First-principles data

Task: estimate the HSE06+D3(BJ) result for hexagonal MoTaSe₄ (molybdenum tantalum selenide) (#187) (with the lattice vectors of MoVSe₄).
Answer: calculated bandgap energy 0.00 eV

Task: estimate the HISS result for tetragonal scheelite BVO (-3% (110) biaxial strain).
Answer: calculated bandgap energy 3.56 eV

Q: What does LC-ωPBE give for rhombohedral Al₂GaP₃ (aluminum gallium phosphide) (#146)?
A: The calculated bandgap energy is 6.87 eV.

Q: What does MGGAC give for alpha-quartz silica?
A: The calculated bandgap energy is 7.00 eV.
As measured, it has a band gap of 9.0 eV (quartz, approximate).

Task: estimate the evGW0@r2SCAN result for trigonal Tl₂AgRhH₆ (thallium silver rhodium hydride) (#164).
Answer: calculated bandgap energy 2.75 eV

Q: What does r2SCAN+rVV10 give for hexagonal Hf₃NbC₂N₂ (#187)?
A: The calculated bandgap energy is 0.00 eV.

Task: estimate the sX-LDA result for RbBeP (P63/mmc) (on the lattice of KBeP).
Answer: calculated bandgap energy 1.22 eV

Q: What does HISS give for tetragonal Ca-Zn-Ga compound Ca₃Zn₂Ga (#123) (+1% (100) biaxial strain)?
A: The calculated bandgap energy is 0.00 eV.